Simulation summary

DFT (LDA) run on CoIrCl6 [C2] (remark: doubtful: it includes the strain energy of another functional's geometry) finished: formation energy = -0.81 eV/atom
DFT-PBEsol run on Al₃As₄Ga₃Sb₂ [P3m1] finished: formation energy = -0.26 eV/atom
DFT-PBEsol run on C₂Ge₃Si₇ [Cm] finished: formation energy = 0.22 eV/atom
PET-OMat-S (machine-learned potential) run on Cd₂S₃Se₃Sn₄ [P2/m] finished: formation energy = -0.43 eV/atom
SevenNet-l3i5 (machine-learned potential) run on aluminium oxide (Al₂O₃) [R3̄] finished: formation energy = -2.95 eV/atom [experiment: Al2O3 (α, R-3c): formation enthalpy -1675.7 kJ/mol]
MACE-MPA-0 (machine-learned potential) run on Cd₂MgO₆Zn₃ [Pm] finished: formation energy = -1.50 eV/atom
r2SCAN+rVV10 run on 2H-WS2 [P63/mmc] (remark: doubtful: it includes the strain energy of another functional's geometry) finished: formation energy = -0.97 eV/atom [experiment: formation enthalpy -259.4 kJ/mol (hexagonal, 298 K)]
PET-OMAD-S+D3(BJ) (machine-learned potential) run on GaInSe₂ [R3m] finished: formation energy = -0.45 eV/atom
DFT-PBEsol run on chalcopyrite MgSiAs2 [I-42d] finished: formation energy = -0.28 eV/atom
MACE-MPA-0 (machine-learned potential) run on NaLaHfZrO6 [I-4] finished: formation energy = -3.35 eV/atom
DFT (LDA) run on NiZnS4 [P21/c] finished: formation energy = -0.58 eV/atom
LAK run on BrCl₂Fe₂I₅Mg₂, isolated sheet (remark: doubtful: it includes the strain energy of another functional's geometry) finished: formation energy = -1.13 eV/atom